Calculated properties

| formula | symmetry | system | theory | remark | result |
|---|---|---|---|---|---|
| gas-phase ligand exchange Ru(C2H5)Cp(CO)2 + SiCl4 → RuCpCl(CO)2 + SiCl3CH2CH3 | - | - | ωB97M-V//ωB97X-D3(BJ) | not checked against measurements | reaction enthalpy at 298 K -30.4 kJ/mol; Gibbs energy of reaction at 100 °C and 1 bar -39.0 kJ/mol; Gibbs energy of reaction at 200 °C and 1 bar -41.0 kJ/mol; Gibbs energy of reaction at 300 °C and 1 bar -43.0 kJ/mol; Gibbs energy of reaction at 400 °C and 1 bar -44.9 kJ/mol |
| Al1 Ru1 | Pm$\bar{3}$m | under a constant hydrostatic pressure of 4 GPa, in tension along [100], other stresses relaxed, stress and strain counted from the hydrostatic state | GGA-PBEsol | - | true tensile stress (at 15% tensile strain) 24.8 GPa; true tensile stress (at 16.2% tensile strain) 24.4 GPa; true tensile stress (at 17.5% tensile strain) 23.2 GPa |
| Ge–F cleavage reaction of Ge(OH)$_3$-F with OH⁻ in water | - | 3 further explicit waters, etchant at 1 mol/L, associative path | PBE0-D3(BJ)/SMD//B3LYP-D4 | this method missed its lab check | Gibbs energy of the reactant complex relative to the separated reactants (25 °C) -22.0 kJ/mol; Gibbs energy of the first transition state relative to the separated reactants (Ge-O forms and 2 H transfers, 25 °C) 4.9 kJ/mol; Gibbs energy of the intermediate relative to the separated reactants (adduct, 25 °C) -45.6 kJ/mol; Gibbs energy of the second transition state relative to the separated reactants (Ge-F breaks, 25 °C) -27.5 kJ/mol; Gibbs energy of the product complex relative to the separated reactants (25 °C) -49.0 kJ/mol |
| transition state for diffusion of H into the Al-terminated γ-TiAl(110) surface | - | indices of the four-atom cell, 1.5 H atoms/nm², between its most stable site up to 2.15 Å deep and that 2.15 to 4.3 Å deep | rev-vdW-DF2 | - | height of H above the clean surface's top atoms -3.57 Å; distance from H to the nearest Al 1.72 Å; distance from H to the nearest Ti 1.73 Å; Bader charge of H -0.88 e |
| B-Ta$_2$O$_5$ | C2/c | Re-for-Ta substitution, in the growth that favours it most, with chemical potentials relative to the elements of -0.71 eV for Re and -5.53 eV for Ta | r2SCAN with HSE06 band edges | not checked against measurements | formation energy with Fermi level in mid gap 0.21 eV |
| CH$_2$-bridged OSG (SiCOH) with CH$_2$ at 25% of the bridging sites (modeled as Si$_{32}$C$_{16}$O$_{48}$H$_{32}$) | - | reaction Si-O + HCl → Si-Cl + H-O of one molecule with one Si-O bond, lowest found in a search over such bonds | r2SCAN on r2SCAN+rVV10 geometries | barely checked against measurements; the glass is a bond-switching model; probably about 0.2 eV too low, to judge by coupled cluster on molecules; the attacked bond doesn't fully break | transition-state energy (relative to the free gas and the empty glass) 1.11 eV |
| the aqueous cleavage of the Si-N bond of Si(OH)3-NH2 (a cluster model of silicon nitride) by HF | - | 3 further explicit waters, etchant at 1 mol/L, associative path | r2SCAN-D4/SMD//B3LYP-D4 | this method missed its lab check | Gibbs energy of the reactant complex relative to the separated reactants (25 °C) -10.4 kJ/mol; Gibbs energy of the first transition state relative to the separated reactants (Si-F forms, 25 °C) -1.0 kJ/mol; Gibbs energy of the intermediate relative to the separated reactants (adduct, 25 °C) -47.8 kJ/mol; Gibbs energy of the second transition state relative to the separated reactants (Si-N breaks, 25 °C) -30.1 kJ/mol; Gibbs energy of the product complex relative to the separated reactants (25 °C) -59.8 kJ/mol |
| Si–Ca pair (neutral atoms, isolated) | - | lowest electronic state found, relative to the separate atoms | scalar-relativistic CCSD(T) | not checked against measurements | interaction energy (0.15 Å apart) 9941.8 eV; interaction energy (0.2 Å apart) 5703.4 eV; interaction energy (0.25 Å apart) 3599.4 eV; interaction energy (0.3 Å apart) 2465.5 eV; interaction energy (0.35 Å apart) 1757.6 eV; interaction energy (0.4 Å apart) 1240.9 eV |
| gas-phase reaction PbEt2 → PbEt + Et | - | - | a collision-limit estimate on PBE0-D3(BJ) | not checked against measurements | log10 of an upper bound on the high-pressure rate constant in s⁻¹ (200 °C) 2.3; log10 of an upper bound on the high-pressure rate constant in s⁻¹ (300 °C) 5.3; log10 of an upper bound on the high-pressure rate constant in s⁻¹ (400 °C) 7.5 |
| unsupported monoclinic θ-Al$_2$O$_3$(001) film (C2/m, 6 cation layers) | - | indexed on a 11.8 × 2.9 × 5.6 Å cell, 2×1 cell, with 2 × (O replaced by NH) on each face per 34 Å² cell | r2SCAN+rVV10 | not checked against measurements; sensitive to the arrangement of H; the k-mesh can miss a band edge | ionisation energy (mean of both faces) 6.54 eV; electron affinity (mean of both faces) 1.76 eV; theoretical band gap (counting any surface states) 4.77 eV |
| reaction GeH$_3$(SH)(g) + e⁻ → GeH$_3$⁺(g) + SH(g) + 2e⁻ | - | - | PBE0-D3(BJ)//ωB97X-D3(BJ) | not checked against measurements | thermochemical threshold energy at 0 K 11.28 eV |
| initially bare Pt(111), after adsorbing 15.0 H per nm² | - | 0.80 nm² cell | rev-vdW-DF2//r2SCAN+rVV10 | a rebuilt layer, which a real surface needn't reach; r2SCAN+rVV10 missed its lab check on level shifts; r2SCAN+rVV10's magnetism here may be an artefact | work function 5.14 eV; change in work function from the unmodified surface -0.79 eV |
| NiSi2 | Fm-3m | free-standing 3.11 nm thick (111) film, 30 atomic layers, both faces Si-terminated and cut 0.78 Å above the next Ni layer, 300 K, current along [1-21] | RPBE on rescaled r2SCAN geometries | not checked against measurements | ballistic conductance per width 19.9 G₀/nm; ballistic conductance per cross-sectional area 0.488 ×10¹⁵ S/m²; ratio to the bulk's ballistic conductance per area 0.787; ratio to the bulk's conductivity (at the same constant relaxation time) 0.652 |
| Ge–O bond cleavage in GeCl(OH)$_2$-OGeH$_3$ (a cluster model of GeO$_2$) by HF together with H$_3$O⁺ in aqueous solution | - | 3 further explicit waters, etchant at 1 mol/L, its parts already together, associative path | ωB97M-V/SMD//B3LYP-D4 | this method missed its lab check | gas-phase electronic part of the Gibbs energy barrier at 25 °C -37.7 kJ/mol; continuum solvation part of the Gibbs energy barrier at 25 °C 1.0 kJ/mol; zero-point part of the Gibbs energy barrier at 25 °C 15.0 kJ/mol; thermal enthalpy part of the Gibbs energy barrier at 25 °C -2.8 kJ/mol; entropic (-TΔS) part of the Gibbs energy barrier at 25 °C 62.2 kJ/mol |
| interstitial O at the asymmetric 53-degree grain boundary (12 -10 -2 3)/(-4 -6 10 13) in hcp Ru | - | site ranked 153 of 161 from the most stable by a learned potential, 0.77 solute atoms per nm² | GGA-PBEsol | not checked against measurements | segregation energy from its most stable site in bulk Ru (negative if bound) 0.39 eV |
| an interstitial O2 molecule in amorphous Ga-Zn oxide (Ga:Zn = 1:1) | - | charge -1, as a superoxide ion, with O bonded to Zn at 2.21 Å, and O bonded to Ga at 2.05 Å, Zn at 2.21 Å | r²SCAN | a learned potential made the glass | O-O bond length 1.325 Å; highest harmonic wavenumber of the defect's atoms, with the host held 1169 cm-1; mean Bader charge of that O -0.40 e |